fluorinated monoclinic HfO2(-111) surface (18.3 F/nm²), O atom (bonded to C; one of 5 alike) of intact adsorbed dicobalt hexacarbonyl tert-butylacetylene, θ = 0.76 nm⁻² by r²SCAN on r²SCAN+rVV10 geometries (remark: the surface is metastable, as it has a lower form; a bond of the surface opens) => ground-state partial charge on O from Bader analysis -1.14 e, initial-state O 1s CLS range over like atoms (max − min) 0.21 eV